Computed values

m-hafnium oxide, carbon substituting for oxygen adjacent to silicon substituting for hafnium (C(O)–Si(Hf)), charge +1, spin 1/2, on the O site with 4 Hf at a mean 2.20 Å, about C1 symmetry, nucleus: O with 3 Hf at 2.06 to 2.14 Å, 2.7 Å from the atom with the most spin / r²SCAN on HSE06 geometries (remark: this charge is never the stable one) / quadrupole coupling eQVzz/h of ¹⁷O -1.13 MHz / net spin on the atom (in its Voronoi cell) 0.026 electrons
amorphous Al₂O₃ with 7.2 OH groups/nm², Si atom (bonded to N and 3 C) of intact adsorbed trimethyl(pyrrolidino)silane, coverage 0.90 per nm² / PBEsol ΔSCF on r²SCAN+rVV10 geometries (remark: its lab check passed, but had no case like this; one small patch, and a learned potential made the glass; the surface is metastable, as it has a lower form; a bond of the surface opens) / core-level Si 2p3/2 binding energy (from the vacuum level of the adsorbate-free surface, calibrated to one measured line) 106.36 eV
aqueous [RuO(HO₂)(O₂)(OH)(H₂O)] complex, trigonal bipyramidal, triplet, ligand bound by 2 O, protonated at O; ligand, in any protonation state: peroxide / ωB97M-V/SMD//B3LYP-D4 with no outer waters (remark: a ligand is largely a radical, so the oxidation state is only formal) / lowest Wiberg bond order from Ru to the ligand's O 0.49 / highest Wiberg bond order from Ru to the ligand's O 0.74 / Wiberg bond order from Ru to oxo 1.64 / Wiberg bond order from Ru to hydroxide 0.74 / Wiberg bond order from Ru to water 0.25
O vacancy near the interface of HfO₂/SiO₂ on Si(001), 2.1 Å into the amorphous SiO2 from interface 2, the first interface of SiO2 with HfO2, at a site bonded to 2 Si / HISS (remark: one site in one model; a metastable level in HSE06; includes a wider rearrangement of the stack; not converged with the cell's size; the same calculation in HSE06 missed its lab check) / transition level above valence band of Si (+2/+1) 0.50 eV